Simulation summary

* LaSeO3F (P-1), (100) surface, 9.2 Å film: r2SCAN ionization potential 7.2 eV
* CsCuBr3 (I4/mmm), (100) surface, 7.3 Å film: PBEsol ionization potential 6.2 eV
* Ga3AlN4 (Cm), (010) surface, 7.9 Å film: r2SCAN ionization potential 5.9 eV
* NaLuSe2 (R-3m), (11-20) surface, 10.0 Å film: TM ionization potential 4.8 eV
* LiNbO2 (11-20) surface (R3m, no. 160), t_film = 8.7 Å: PBEsol ionization potential 3.1 eV
* KCeSe4 (P4/nbm), (100) surface, 6.3 Å film: PBEsol+SOC ionization potential 4.1 eV
* HgZn2Te3 (100) surface (I-4m2, no. 119), t_film = 4.4 Å: HSE12 ionization potential 5.8 eV
* ordered Cd0.8Zn0.2S0.8Se0.2 (010) surface (Imm2, no. 44), t_film = 6.1 Å: vdW-DF-C09 ionization potential 5.6 eV
* In3AlAs2Sb2 (P3m1), (11-20) surface, 10.9 Å film: PBEsol ionization potential 4.8 eV
* ScIn2N3 (010) surface (Immm, no. 71), t_film = 9.3 Å: LDA ionization potential 4.5 eV
* Rb2YScS4 (11-20) surface (P-3m1, no. 164), t_film = 9.8 Å: HISS ionization potential 5.0 eV
* RbKMgH4 (100) surface (I4mm, no. 107), t_film = 10.1 Å: HSE06 ionization potential 4.1 eV
* CsTlO2 (11-20) surface (R-3m, no. 166), t_film = 5.3 Å: HSE06 ionization potential 4.9 eV
* Sn5GeSe6 (010) surface (C2/m, no. 12), t_film = 12.5 Å: WC ionization potential 4.4 eV
* ordered Mg0.75Zn0.25O (100) surface (P4/nmm, no. 129), t_film = 4.5 Å: rVV10 ionization potential 4.3 eV
* LiYPo2 (11-20) surface (R-3m, no. 166), t_film = 13.1 Å: rev-vdW-DF2 ionization potential 4.9 eV
* NaYSSe (11-20) surface (R3m, no. 160), t_film = 4.0 Å: r2SCAN ionization potential 5.8 eV
* RbScO2 (110) surface (I-42d, no. 122), t_film = 10.5 Å: vdW-DF ionization potential 4.1 eV
* Si5CGe4 (010) surface (Cm, no. 8), t_film = 7.5 Å: r2SCAN ionization potential 4.6 eV
* RbNaZnS2 (001) surface (C2/c, no. 15), t_film = 10.6 Å: HISS+SOC ionization potential 5.4 eV
* InSb2Se (100) surface (P-1, no. 2), t_film = 8.0 Å: BLYP ionization potential 4.5 eV
* CuAlF6 (11-20) surface (R-3, no. 148), t_film = 4.8 Å: SOGGA ionization potential 9.7 eV
* CsScGeBr6 (P312), (11-20) surface, 7.0 Å film: HSE06 ionization potential 7.3 eV
* orthorhombic AgAlO2 (100) surface, t_film = 13.4 Å: r2SCAN ionization potential 5.4 eV
* ordered PbSe0.5Te0.5 (100) surface (Pmmn, no. 59), t_film = 8.8 Å: PBEsol ionization potential 4.6 eV
* Sr2RuH6 (111) surface (Fm-3m, no. 225), t_film = 13.0 Å: r2SCAN+SOC ionization potential 3.3 eV
* Ga5AlP4As2 (Cm), (010) surface, 5.8 Å film: PBEsol ionization potential 5.4 eV
* PbZnTe2 (P3m1, no. 156), isolated sheet, 1 layer thick: HSE06+D3 (remark: doubtful) ionization potential 5.9 eV
* HgZn2SSe2 (100) surface (I-4m2, no. 119), t_film = 6.0 Å: r2SCAN ionization potential 5.6 eV
* Pb3SnSe2Te2 (010) surface (Cm, no. 8), t_film = 4.4 Å: LDA ionization potential 4.9 eV
* TlGeF2Br (P2_1/m, no. 11), isolated sheet, 2 layers thick: LDA ionization potential 6.0 eV
* RbBaBr3 (100) surface (Pmmn, no. 59), t_film = 9.8 Å: vdW-DF3-opt2 ionization potential 6.2 eV